[DFT (PBEsol)] monoclinic InZr₂ (#12): average volume per atom = 21.9 Å³/atom
[DFT (r2SCAN)] tetragonal AlCuBaSi₂ (#119): average volume per atom = 19.9 Å³/atom
[rev-vdW-DF2] monoclinic GeIn₂Te₄ (#12): average volume per atom = 30.1 Å³/atom
[DFT (PBEsol)] orthorhombic CuPt (#26): average volume per atom = 13.3 Å³/atom